At the DFT-PBEsol level, MnCu2TeO6 in R3 (-0.75% biaxial strain in the (0001) plane) (remark: doubtful: the result may have an error that comes from the set-up or the analysis) shows a shortest Mn–neighbor distance in the first coordination shell of 1.916 Å.

At the DFT-r2SCAN level, Zr8MnNi in C2/m, #12 shows a shortest Mn–neighbor distance in the first coordination shell of 2.678 Å and a longest center-to-vertex distance in the Mn coordination polyhedron of 2.835 Å.